Calculated properties

TiAs (P63/mmc), r2SCAN structure | LAK | mean Fermi velocity vF 3.40 ×10⁵ m/s
Rh3Te4 (C2/m), r2SCAN structure, axes b < c < a | LAK | mean Fermi velocity vF 5.84 ×10⁵ m/s